{"compound": "(100) RbHS surface", "space_group": "Cmcm, No. 63", "system": "12.2 Å slab", "method": "r²SCAN", "E_vac − E_CBM [eV]": 0.98}
{"compound": "Ba2YAuO6 (barium yttrium gold oxide)", "space_group": "Fm-3m, No. 225", "system": "neutral Y vacancy (V_Y), 40 atoms per supercell", "method": "PBEsol+SOC", "remark": "doubtful: the moment doesn't fit the electron count, so bands are partly filled on this k-mesh", "total spin moment per cell [μ_B]": 2.723, "max. atomic spin moment ms [μ_B]": 0.284, "maximum on-site orbital magnetic moment (absolute value) [μ_B]": 0.096}
{"compound": "SnSi7", "space_group": "Pmm2", "method": "LAK", "theoretical widest gap in the density of states around EF [eV]": 0.447, "theoretical HOMO-LUMO gap [eV]": 0.447}
{"compound": "HfSn2S3Se3", "system": "sheet", "method": "rVV10", "valence band maximum below the vacuum level [eV]": 6.10}